First-principles data

When a free-standing (101) film of 4 cation layers cut from anatase (I41/amd) TiO2 (at -2% biaxial strain, bare) is calculated with PBEsol on r²SCAN+rVV10 geometries (remark: not checked against measurements; these methods wrongly put other TiO2 phases below rutile), the energy relative to the bulk rutile (P42/mnm) phase without strain is 125.2 meV per cation and the energy of the equally strained crystal that it was cut from relative to the bulk rutile (P42/mnm) phase without strain is -39.9 meV per cation.